First-principles data

amorphous Al2O3 surface bearing 7.2 OH groups per nm², reaction OH* + benzotriazole → C6H4N3* + H2O, 1.11 nm² slab cell, gas phase at 10 Pa | transition-state theory on ωB97M-V//r²SCAN+rVV10 (remark: r2SCAN+rVV10 missed its lab check on sticking probabilities; a higher saddle may lie on the way; one patch of a glass that a learned potential made; other bonds change too; the slab has a lower form) | log10 of the rate constant of the reverse reaction in s⁻¹ at 250 °C 12.2 | log10 of the reactive sticking coefficient at 250 °C 0.0
gas-phase reaction Al(C2H5)2(acac) → Al(C2H5)(acac) + C2H5, acac: acetylacetonate | r²SCAN-D4//PBE0-D3(BJ) (remark: not checked against measurements) | ΔH_rxn at 298 K 283.7 kJ mol⁻¹
a-InGaZnO4 (cooling rate 270 K/ps), O atom (bonded to 1 In, 1 Ga and 1 Zn; 3.31 Å from the defect) at an O vacancy (charge 0; the missing O was bonded to 2 In, 1 Ga and 1 Zn; nearest metals Ga at 1.5 Å, Zn at 2.2 Å, In at 2.3 Å, In at 2.8 Å and Ga at 3.3 Å) | DFT (r2SCAN) (remark: such values missed their lab check; a learned potential made the glass) | ¹⁷O quadrupolar coupling constant C_Q 4.62 MHz | asymmetry parameter of the nuclear quadrupole interaction 0.45
titanium trialuminide (TiAl3) (I4/mmm, no. 139), C bound to the Ti vacancy, C adjacent to 4 Al and 1 Ti | DFT (r2SCAN) (remark: rough, from a coarse k-mesh) | relaxation volume ΔV_rel 0.9 Å3
substrate-free ultrathin HfO2 film (polar orthorhombic Pmn21 parent phase, (101) orientation, 6 cation layers), planes indexed in a 3.4 Å × 5.1 Å × 3.8 Å cell, F⁻ adsorbates (positive face) and O-site F (negative face), each at a coverage of 1 per 26 Å² cell | one-shot HSE06 on r²SCAN+rVV10 orbitals and geometries (remark: this method missed its lab check; it may have no barrier to the lower form; only metastable; the k-mesh can miss a band edge) | ionization energy from the bulk VBM at the positive polar surface 7.98 eV | IP (bulk VBM, P⁻ surface) 7.96 eV
antipolar Pbca phase of HfO2 with Ca substituted on 3.12% of the cation sites and 1.56% of the O sites vacant for charge compensation, lattice-matched to the polar phase's (001) plane under 0% biaxial strain, own minimum-energy orientation, cation disorder from a single Hf31CaO63 SQS | DFT (LDA) (remark: not checked against measurements) | total energy difference with respect to the Pca2_1 ferroelectric film -15.1 meV per formula unit
amorphous In-Ga oxide (In:Ga = 1:1), In atom (bonded to 5 O; 3.34 Å from the defect) at interstitial H (charge -1; as H on metal; nearest metals Ga at 1.7 Å, In at 2.0 Å, Ga at 3.3 Å, In at 3.3 Å and In at 3.4 Å) | DFT (r2SCAN) (remark: not checked against measurements; a learned potential made the glass; usually not the lowest form at this charge; without the cell's charged background, about 0.2 eV higher per unit of positive charge; with the core hole its sign may differ) | initial-state contribution to the In 1s binding energy shift from the average over In atoms in the defect-free film 0.57 eV | initial-state In 1s core-level shift (CLS) from the same atom's binding energy in the pristine structure -0.06 eV
gas-phase dissociative electron attachment e⁻ + c-C4HF7 → C4HF6⁻ (SMILES F[C]1C(F)C(F)(F)C1(F)F) + F, parent molecule: heptafluorocyclobutane | PBE0-D3(BJ)//ωB97X-D3(BJ) (remark: not checked against measurements) | reaction threshold energy from thermochemistry at 0 K 2.17 eV
CHCHCHCHC/Ir(111) adsorption system | RPBE//rev-vdW-DF2 (remark: the same calculation in rev-vdW-DF2 missed its lab check) | E_f (vs. CH4(g), H2(g)) 5.92 eV
protonolysis reaction ZrF4(g) + HI(g) → ZrF3I(g) + HF(g) | transition-state theory with Eckart tunneling on ωB97M-V//ωB97X-D3(BJ) (remark: this method missed its lab check on rates) | log₁₀[k∞(100 °C)/(cm³ molec⁻¹ s⁻¹)] -17.8 | log₁₀[k∞(200 °C)/(cm³ molec⁻¹ s⁻¹)] -16.7 | log₁₀[k∞(300 °C)/(cm³ molec⁻¹ s⁻¹)] -15.9 | log₁₀[k∞(400 °C)/(cm³ molec⁻¹ s⁻¹)] -15.4
a-In–Ga–Zn–O with cation ratio In:Ga:Zn = 2:1:2, O atom (bonded to 2 In and 2 Zn; 2.70 Å from the defect) at an O vacancy holding one H (charge +1; as H on metal; the missing O was bonded to 3 In; nearest metals In at 2.1 Å, In at 2.1 Å, In at 2.6 Å, In at 3.3 Å and Zn at 3.5 Å) | DFT (r2SCAN) (remark: not checked against measurements; a learned potential made the glass; without the cell's charged background, about 0.2 eV higher per unit of positive charge; with the core hole its sign may differ) | initial-state contribution to the O 1s binding energy shift from the average over O atoms in the defect-free film 0.35 eV | initial-state O 1s core-level shift (CLS) from the same atom's binding energy in the pristine structure 0.23 eV
AB-type Mo-on-Mo(110) thermal ALD (A = Mo(acac)3, B = NH3), doses: 10 Pa for 2 s then 100 Pa for 10 s, with 5 s purges, acac: acetylacetonate | a mean-field microkinetic model on optB88-vdW//rev-vdW-DF2 (worse than guessing on published processes) (remark: this model missed its lab check; the precursor already loosens a ligand as it lands; the model has no sink for the precursor's carbon, so any that stays limits growth; no growth of Mo, with solid C favoured; that may be false, as this functional puts deposition too far uphill) | net Mo atom uptake per ALD cycle at 200 °C 0.00 atoms/nm² | net Mo atom uptake per ALD cycle at 300 °C 0.00 atoms/nm² | net Mo atom uptake per ALD cycle at 400 °C 0.00 atoms/nm²
the gas-phase reaction SiH2Me2 + H2O → SiHMe2(OH) + H2 | CCSD(T)//PBE0-D3(BJ) | heat of reaction at 298 K (ΔH, negative if exothermic) -87.2 kJ mol⁻¹
product complex of the gas-phase silylation Mo(CH2CHCH2)Cp(CO)2 + SiH4 → Mo(CH2CHCH2)(SiH3)(CO)2 + CpH, singlet spin state | PW6B95-D3(BJ)//ωB97X-D3(BJ) (remark: not checked against measurements) | H − H(separated reactants) at 298 K 90.2 kJ mol⁻¹
germanium (Ge) (Fd-3m, no. 227), pulled along [111] under a steady isostatic pressure of 8 GPa, otherwise free to deform, stress and strain zeroed after pressurization | DFT (r2SCAN) | separation of the neighboring germanium atoms pulled apart most under tensile loading to 0% strain 2.387 Å | separation of the neighboring germanium atoms pulled apart most under tensile loading to 1% strain 2.399 Å | separation of the neighboring germanium atoms pulled apart most under tensile loading to 2.5% strain 2.419 Å | separation of the neighboring germanium atoms pulled apart most under tensile loading to 5% strain 2.456 Å | separation of the neighboring germanium atoms pulled apart most under tensile loading to 7.5% strain 2.498 Å | separation of the neighboring germanium atoms pulled apart most under tensile loading to 10% strain 2.541 Å
HfZrO4 (P-1), C on Zr's site, an ordered alloy | DFT (r2SCAN) (remark: this charge state isn't settled) | μ_C in the PAW sphere at defect charge state q = +3 0.00 Bohr magnetons | μ_C in the PAW sphere at defect charge state q = -1 0.43 Bohr magnetons
a-In–Ga–Zn–O with cation ratio In:Ga:Zn = 4:2:3, Zn atom (bonded to 4 O; 3.47 Å from the defect) at an O vacancy holding one H (charge -1; as H on metal; the missing O was bonded to 2 In and 1 Ga; nearest metals In at 1.9 Å, In at 2.1 Å, Ga at 2.9 Å, In at 3.1 Å and Ga at 3.2 Å) | DFT (r2SCAN) (remark: not checked against measurements; a learned potential made the glass; it may ionize in a larger cell; metals trap two of the electrons, and in HSE06 such forms are almost never as stable as charge +1; includes a lasting rearrangement of the glass; without the cell's charged background, about 0.2 eV higher per unit of positive charge; with the core hole its sign may differ) | initial-state contribution to the Zn 1s binding energy shift from the average over Zn atoms in the defect-free film -0.17 eV | initial-state Zn 1s core-level shift (CLS) from the same atom's binding energy in the pristine structure 0.00 eV
Ta2O5 in non-crystalline form, reaction Ta-O + HF → Ta-F + H-O of one molecule with one Ta-O bond, one bond selected for low ETS, r = 2.01 Å, CN(attacked Ta) = 5 O, CN(leaving O) = 3 Ta, θ(Ta–O–Ta) = 100° and 141° relative to the bond | r²SCAN+rVV10 (remark: a learned potential made the glass; the attacked bond doesn't fully break) | zero-point energy correction to the transition-state energy relative to the free gas and the empty glass 0.00 eV | ZPE correction to the reaction energy (from the gas-phase molecule and pristine glass) 0.12 eV
amorphous SiO2 with 4.1 OH per nm², (3-aminopropyl)triethoxysilane adsorbed, 1.45 nm² cell | transition-state theory on optB88-vdW//r²SCAN+rVV10 (remark: not checked against measurements; one patch of a glass that a learned potential made; the slab has a lower form) | Arrhenius desorption activation energy of the intact molecule at 250 °C 1.93 eV | log10 k_des (k_des in s⁻¹) for desorption of the intact molecule at 150 °C -1.4 | log10 k_des (k_des in s⁻¹) for desorption of the intact molecule at 250 °C 3.0 | log10 k_des (k_des in s⁻¹) for desorption of the intact molecule at 350 °C 6.0 | log10 k_des (k_des in s⁻¹) for desorption of the intact molecule at 450 °C 8.1
c-boron nitride, P incorporated on the B sublattice, N_defect = 1e20 cm^-3, charge state +2, free-carrier scattering omitted | r²SCAN + T-matrix and Boltzmann transport (remark: this method missed its lab check on dopants that give free carriers; the defect's scattering is probably a little low) | κL (300 K, boundary MFP 20 nm) 57.7 W m-1 K-1 | κL (300 K, boundary MFP 100 nm) 149 W m-1 K-1 | κL (300 K, boundary MFP 1000 nm) 303 W m-1 K-1
hexagonal La2O3 (P-3m1), Ge on La's site, charge -1, atom: O with 1 Ge at 1.91 Å and 3 La at 2.48 to 2.62 Å, 1.9 Å from the defect | PBEsol ΔSCF on r²SCAN geometries (remark: such values missed their lab check) | O 1s core-level shift relative to the same site in the perfect crystal 0.29 eV | O 1s core-level shift with respect to the site-averaged pristine bulk value 0.42 eV
F-covered Si(111), reaction H2(g) + F* → H* + HF(g) (exchange with a surface group; the two bonds swap partners) at a surface Si atom, 1.15 nm² cell | rev-vdW-DF2//r²SCAN+rVV10 (remark: not checked against measurements) | forward reaction barrier from the adsorbed state 2.10 eV | apparent activation energy (TS relative to the separated reactants) 2.06 eV | ΔE‡_rev (adsorbed products) 1.36 eV
a-In–Ga–Zn–O with cation ratio In:Ga:Zn = 1:1:4, O atom (of a hydroxyl; neighbours Zn at 2.01 Å (which has 4 O), Zn at 2.02 Å (4 O), Zn at 2.17 Å (4 O); H at 0.974 Å; 0.97 Å from the defect) at an O vacancy holding two H (charge +2; as one H on metal and a hydroxyl; the missing O was bonded to 1 Ga and 2 Zn; nearest metals Ga at 1.8 Å, Zn at 1.9 Å, Zn at 2.9 Å, Ga at 3.3 Å and Zn at 3.4 Å) | HSE06 ΔSCF on r²SCAN geometries (remark: a learned potential made the glass; without the cell's charged background, about 0.2 eV higher per unit of positive charge) | XPS chemical shift ΔEb of the O 1s level relative to its mean in the defect-free film 1.79 eV
nitrided SiO2 on the polar faces of 4H-SiC, Si atom (bonded to 3 O at 1.61 to 1.64 Å and 1 Si at 2.57 Å; 1.3 Å from the defect's centre; 4.9 Å into the amorphous SiO2 from the interface at the Si face (0001) of 4H-SiC) at an O vacancy (charge 0; 4.6 Å into the amorphous SiO2 from the interface at the Si face (0001) of 4H-SiC) in a stack | PBEsol ΔSCF on HSE06 geometries (remark: atoms' shifts narrowly missed their lab check; one small model of the interface; the frozen core made Si's shifts 12% too large in test molecules) | Si 2p chemical shift relative to the same atom in the absence of the defect -0.59 eV | Si 2p chemical shift due to initial-state effects, relative to the same atom in the defect-free system -0.02 eV | screening part of the defect-induced Si 2p core-level shift (same atom, with vs. without the defect) -0.57 eV